ε-Cu3Sn (Pmmn), (100) surface, 6.4 Å film by GGA-PBEsol -> surface energy 1.11 J/m2
cadmium germanium nitride (CdGeN₂) (P3m1), (112̄0) surface, thickness t = 9.8 Å by PET-OMat-S (machine-learned potential) -> surface energy 0.46 J/m2
(110)-oriented zinc-blende aluminium phosphide surface, thickness t = 13.6 Å by GGA-PBE -> ionization potential 5.71 eV
CuPt-ordered Ga2PAs (R3m), (11-20) surface, 6.0 Å film by GGA-PBE -> mean distance to the nearest neighbour 2.394 Å, distance between the film's outermost nuclei 4.564 Å, shortest distance between two atoms 2.346 Å
MnBi2Te4 (R-3m), sheet, 2 layers by PBE+D3(BJ) -> ionization potential 4.56 eV
Al₃GaSbAs₃ (Pm) by r²SCAN -> mean distance from Sb to its 4 nearest neighbours 2.613 Å, mean distance from As to its 4 nearest neighbours 2.481 Å
Pd₂LaSb₂ (P4/nmm), Sr incorporated on the La sublattice, 1 out of 6 by r²SCAN (remark: doubtful: it includes the strain energy of another functional's geometry) -> substitution energy 0.64 eV
kyanite (Al₂SiO₅), Ga incorporated on the Si sublattice (site 2 of 2), 1 out of 4 by GGA-PBEsol -> net spin moment of the cell 1 μB, largest spin moment on one atom 0.231 μB